DFT results

r2SCAN on HSE06 geometries run on beta-gallium(III) oxide (space group C2/m, monoclinic), S–Zn defect pair (S_O–Zn_Ga), charge 0, spin 1/2, on the Ga site with 4 O at a mean 1.84 Å and the O site with 3 Ga at a mean 1.91 Å, about Cs symmetry, nucleus: Ga with 5 O at 1.94 to 2.12 Å and 1 S at 2.32 Å, 2.32 Å from the atom with the most spin, mean of 2 alike (remark: this charge is never the stable one; the sign means little, as η is near 1) finished: CQ(⁶⁹Ga) = -10.2 MHz
DFT-HSE06 run on wurtzite gallium(III) nitride, substitutional Os impurity at the Ga site, charge +3, spin 1, about C3v symmetry, nucleus: Ga with 4 N at 1.91 to 2.07 Å, 3.27 Å from the atom with the most spin, mean of 6 alike finished: CQ(⁶⁹Ga) = 42.8 MHz, asymmetry parameter η = 0.15, local spin population from Voronoi analysis = 0.013 electrons, s-projected spin magnetization within the atom's PAW sphere = 0.002 electrons, PAW-sphere p spin population of the atom = 0.010 electrons, atomic d spin population ρd (PAW sphere) = 0.002 electrons
PBEsol on HSE06 geometries run on monoclinic IGZO (space group P2/m, monoclinic), Li–F defect pair (Li_Zn–F_i), Ga and Zn ordered in rows, charge -1, spin 1/2, about C1 symmetry, nucleus: Ga with 1 F at 1.87 Å and 5 O at 1.90 to 2.14 Å, 2.14 Å from the atom with the most spin finished: CQ(⁶⁹Ga) = -23.5 MHz, local spin population from Voronoi analysis = -0.002 electrons